Simulation summary

r2SCAN run on Ca₃PtAu in P2₁/c finished: intraband plasma frequency = 2.46 eV, RMS Fermi velocity = 3.57 ×10⁵ m/s, interconnect figure of merit ρλ = 30.7 ×10⁻¹⁶ Ω m², lowest free-carrier plasma energy = 2.11 eV, Drude plasma energy (maximum over directions) = 2.75 eV, resistivity scaling figure of merit ρλ for the best axis = 24.4 ×10⁻¹⁶ Ω m²
r2SCAN run on Pd₈AgGa₂ in C2/m finished: ⟨q_Bader⟩(Pd) = -0.20 e, ⟨q_Bader⟩(Ag) = 0.12 e, ⟨q_Bader⟩(Ga) = 0.73 e
r2SCAN run on Ca2PtAg in Fm-3m finished: electronic DOS at the Fermi energy = 0.53 per eV per atom
HSE06 run on SiO2 in C2/m finished: computed bandgap energy = 7.35 eV; vs expt.: SiO2 (quartz, P3121): band gap 9.0 eV (approximate)
r2SCAN shifted to the HSE06 gap + spin-orbit coupling run on Na2TlCl3 in Pmc21 finished: a-axis refractive index at 589 nm = 1.89, refractive index nb at 589 nm = 1.88, refractive index n in the crystallographic c direction at λ = 589 nm = 1.89
r2SCAN+rVV10 run on CsSb₂Br₇ in P1̄ finished: DOS effective mass md* of the conduction band = 4.0 m0, CB effective density of states at 300 K = 2e+20 per cm³, energy offset of the second conduction band from the first = 0.02 eV, hole effective mass = 3.8 m0, hole DOS effective mass = 5.3 m0, valence band effective density of states Nv at 300 K = 3e+20 per cm³
r2SCAN run on LiBiB₂O₅ in C2/c finished: ΔHf = -2.19 eV/atom
r2SCAN+rVV10 run on CaCeBi in I4/mmm finished: magnetic moment on the cerium atom = 1.39 μB